DFT results

DFT (r2SCAN) gives ZrMn<sub>2</sub>O<sub>6</sub> (No. 162) (P = 5 GPa) (remark: not the ground state) a net moment of 0.67 μB/atom.
DFT (r2SCAN) gives VAu5 (Amm2) a net moment of 0.46 μB/atom.
DFT (r2SCAN) gives Eu<sub>2</sub>FeH<sub>6</sub> (No. 225) (biaxially strained by +0.5% in the (001) plane) a net moment of 1.56 μB/atom.
optB86b-vdW predicts that FeSi-type manganese silicide (biaxially strained by +1.5% in the (001) plane) has a net moment of 0.49 μB/atom. As measured, unstrained MnSi (B20, P213) has a saturation moment per atom of 0.2 μB (spontaneous moment per Mn; helimagnetic in zero field).
DFT-PBEsol predicts that Hf4Zr2TiCrN4 (Imm2) has a net moment of 0.04 μB/atom.
vdW-DF-C09 gives Ba2LaRuO6 (P-1) (+0.5% equibiaxial strain in (100)) (remark: not the ground state) a net moment of 0.30 μB/atom.
DFT (r2SCAN) predicts that MnCo5Pd2 (I4/mmm) has a net moment of 1.76 μB/atom.
DFT (r2SCAN) gives Fr2MnCl6 (Fm-3m) a net moment of 0.33 μB/atom.
DFT-PBEsol gives VFeCoGa (No. 216) (biaxially strained by -0.8% in the (001) plane) a net moment of 0.24 μB/atom.
hybrid DFT (HSE06) predicts that MnAl2Te4 (I-42m) (+1.12% shear strain between [001] and [110]) has a net moment of 0.00 μB/atom.
hybrid DFT (HSE06) predicts that TaAuPtNi (No. 119) (keeping the TaIrPtNi lattice) has a net moment of 0.02 μB/atom.
HSEsol gives L12 CrPd<sub>3</sub> (remark: not the ground state) a net moment of 0.80 μB/atom.
WC predicts that CoRh<sub>2</sub>Pt (No. 119) has a net moment of 0.58 μB/atom.
DFT (r2SCAN) gives Fe<sub>3</sub>CoB<sub>2</sub> (No. 42) a net moment of 1.39 μB/atom.
DD-r2SCANH predicts that Sr2MnSnO6 (I4/m) (-1.2% biaxial strain in the (001) plane) has a net moment of 0.30 μB/atom.
r2SCAN+SOC gives MgPt<sub>2</sub>Ni (No. 65) (shear strain of +2.25% between the [010] and [100] directions) a net moment of 0.26 μB/atom.
DFT (r2SCAN) predicts that Co<sub>8</sub>N (No. 225) (shear strain of +4.5% between the [001] and [110] directions) has a net moment of 1.51 μB/atom.
DFT (LDA) gives CaMgVI<sub>6</sub> (No. 149) (biaxially strained by -1% in the (0001) plane) a net moment of 0.33 μB/atom.
HSE12s predicts that rhombohedral praseodymium orthoaluminate has a net moment of 0.40 μB/atom.
SCAN gives CoSi<sub>2</sub> (cobalt disilicide) (No. 123) a net moment of 0.17 μB/atom.
PBEsol+SOC predicts that CaCuF6 (R-3) has a net moment of 0.12 μB/atom.
DFT (r2SCAN) predicts that L12 Fe<sub>3</sub>Ga (shear strain of +4.5% between the [001] and [110] directions) has a net moment of 1.82 μB/atom.
r2SCAN+rVV10 gives 1T-manganese diselenide (biaxially strained by +2.25% in the (0001) plane) a net moment of 1.02 μB/atom. As measured, MnSe2 (P-3m1) has a saturation moment per atom of 1.3 μB (monolayer, film, approximate, MBE-grown on GaSe-seeded GaAs).
HSE12s gives CaCo2O6 (P-31m) (+1.5% uniaxial strain along [11-20]) a net moment of 0.44 μB/atom.